Calculated properties

With RPBE on rescaled rev-vdW-DF2 geometries, we obtain for one Ru-for-Si substitution 0.4 Å deep in NbSi<sub>2</sub>(10-12) with Si termination (remark: the same calculation in rev-vdW-DF2 missed its lab check on pure metals) a substitutional formation energy E<sub>form</sub> (Ru supplied by solid ruthenium, Si removed to solid silicon) of 1.37 eV and a seg. energy (ref. like site at depth 4.1 Å, negative favors this site) of -0.41 eV.
Calculations on a single antimony solute atom on a substitutional site 3.9 Å below the (100) surface of palladium with RPBE on rescaled rev-vdW-DF2 geometries (remark: the same calculation in rev-vdW-DF2 missed its lab check on pure metals) yield an E<sub>subst</sub> for Sb replacing Pd, with μ(Sb) = E(SbH<sub>3</sub>, gas) − (3/2)E(H<sub>2</sub>, gas) and μ(Pd) = E(solid Pd) per atom of -2.94 eV.
With RPBE on rescaled rev-vdW-DF2 geometries, we obtain for the Si-terminated IrSi(011) slab with one Cl atom substituted for Si in its uppermost atomic plane (b < a < c setting, Cl relaxes off-site) (remark: the same calculation in rev-vdW-DF2 missed its lab check on pure metals) a ΔE for host + HCl(g) → host with Cl replacing one Si + ½ H<sub>2</sub>(g) + Si(s) of 1.67 eV.
Calculations on substitutional W at the Si site 0.6 Å below the Co/Si-terminated CoSi(100) surface with rev-vdW-DF2 (remark: this method missed its lab check on pure metals; the clean slab may be magnetic) yield a substitutional formation energy E<sub>form</sub> (W supplied by solid tungsten, Si removed to solid silicon) of 1.74 eV.
With r²SCAN+rVV10 on rescaled rev-vdW-DF2 geometries, we obtain for Ga_Pt in PtSi(011) (Si-terminated, site depth 4.0 Å) (unit cell with b < a < c) (remark: the same calculation in rev-vdW-DF2 missed its lab check on pure metals) an E<sub>subst</sub> for Ga replacing Pt, with μ(Ga) = E(GaH<sub>3</sub>, gas) − (3/2)E(H<sub>2</sub>, gas) and μ(Pt) = E(solid Pt) per atom of 1.22 eV.
With RPBE on rescaled rev-vdW-DF2 geometries, we obtain for As in place of one Ni atom 0.1 Å below the Ni/Si-terminated NiSi(010) surface (axes b < a < c, As relaxes off the site) (remark: the same calculation in rev-vdW-DF2 missed its lab check on pure metals) a substitution energy ΔE<sub>sub</sub> (As source: AsH<sub>3</sub> gas minus 3/2 H<sub>2</sub>, Ni sink: bulk ferromagnetic Ni) of -0.09 eV and a seg. energy (ref. like site at depth 5.0 Å, negative favors this site) of -3.14 eV.
Calculations on As_Ta in TaSi<sub>2</sub>(10-12) (Si-terminated, site depth 4.2 Å) with r²SCAN+rVV10 on rescaled rev-vdW-DF2 geometries (remark: the same calculation in rev-vdW-DF2 missed its lab check on pure metals; metastable, as a structure with a displaced host atom lies lower) yield an E<sub>subst</sub> for As replacing Ta, with μ(As) = E(AsH<sub>3</sub>, gas) − (3/2)E(H<sub>2</sub>, gas) and μ(Ta) = E(solid Ta) per atom of 4.08 eV.
Calculations on Mo in place of one Rh atom 3.7 Å below the Rh(100) surface with rev-vdW-DF2 (remark: this method missed its lab check on pure metals) yield a substitutional formation energy E<sub>form</sub> (Mo supplied by solid molybdenum, Rh removed to solid rhodium) of -0.82 eV.
Calculations on Hf substituting for one Ta atom in the first layer of the Ta(110) surface with BEEF-vdW on rescaled rev-vdW-DF2 geometries (remark: the same calculation in rev-vdW-DF2 missed its lab check on pure metals) yield a substitutional formation energy E<sub>form</sub> (Hf supplied by solid hafnium, Ta removed to solid tantalum) of -0.23 eV and a seg. energy (ref. like site at depth 4.6 Å, negative favors this site) of -0.63 eV.
Calculations on Ni_Ti in Al<sub>3</sub>Ti(110) (Al-terminated, site depth 1.3 Å) with RPBE on rescaled rev-vdW-DF2 geometries (remark: the same calculation in rev-vdW-DF2 missed its lab check on pure metals) yield a Ni-for-Ti replacement energy (reference states: ferromagnetic solid for Ni, elemental solid for Ti) of 1.06 eV and a seg. energy (ref. like site at depth 4.0 Å, negative favors this site) of 0.29 eV.
With rev-vdW-DF2, we obtain for substitutional Pt on one Si site 0.6 Å below the Si-terminated C54-TiSi<sub>2</sub>(111) surface (c > b > a cell setting) (remark: this method missed its lab check on pure metals; the clean surface is partly reconstructed; metastable, as a structure with a displaced host atom lies lower) a substitutional formation energy E<sub>form</sub> (Pt supplied by solid platinum, Si removed to solid silicon) of 0.21 eV and a seg. energy (ref. like site at depth 4.4 Å, negative favors this site) of -0.11 eV.
With BEEF-vdW on rescaled rev-vdW-DF2 geometries, we obtain for B substituting for one Ir atom in the first layer of the Ir(100) surface (optimized geometry has B off its nominal site) (remark: the same calculation in rev-vdW-DF2 missed its lab check on pure metals; the real surface reconstructs, unlike this one) an E<sub>subst</sub> for B replacing Ir, with μ(B) = E(BH<sub>3</sub>, gas) − (3/2)E(H<sub>2</sub>, gas) and μ(Ir) = E(solid Ir) per atom of -1.13 eV and a seg. energy (ref. like site at depth 3.8 Å, negative favors this site) of -1.85 eV.
Calculations on In in place of one Si atom 0.5 Å below the Si-terminated tetragonal WSi2(112) surface with r²SCAN+rVV10 on rescaled rev-vdW-DF2 geometries (remark: the same calculation in rev-vdW-DF2 missed its lab check on pure metals) yield an E<sub>subst</sub> for In replacing Si, with μ(In) = E(InH<sub>3</sub>, gas) − (3/2)E(H<sub>2</sub>, gas) and μ(Si) = E(solid Si) per atom of -1.80 eV and a seg. energy (ref. like site at depth 4.4 Å, negative favors this site) of -2.13 eV.
Calculations on a single ruthenium solute atom on a substitutional site 4.4 Å below the (110) surface of tungsten with rev-vdW-DF2 (remark: this method missed its lab check on pure metals) yield a substitutional formation energy E<sub>form</sub> (Ru supplied by solid ruthenium, W removed to solid tungsten) of 0.78 eV.
With BEEF-vdW on rescaled rev-vdW-DF2 geometries, we obtain for B in place of one Si atom 6.1 Å below the Si-terminated CoSi2(111) surface (remark: the same calculation in rev-vdW-DF2 missed its lab check on pure metals; the thin clean slab is slightly more stable with its upper planes slid; a whole plane shifted sideways, so it may depend on the slab's size) an E<sub>subst</sub> for B replacing Si, with μ(B) = E(BH<sub>3</sub>, gas) − (3/2)E(H<sub>2</sub>, gas) and μ(Si) = E(solid Si) per atom of 0.56 eV.
Calculations on Cl in place of one Mo atom 2.4 Å below the Si-terminated Mo3Si(110) surface with RPBE on rescaled rev-vdW-DF2 geometries (remark: the same calculation in rev-vdW-DF2 missed its lab check on pure metals; metastable, as a structure with a displaced host atom lies over 1 eV lower) yield a ΔE for host + HCl(g) → host with Cl replacing one Mo + ½ H<sub>2</sub>(g) + Mo(s) of 5.05 eV and a seg. energy (ref. like site at depth 4.1 Å, negative favors this site) of 0.22 eV.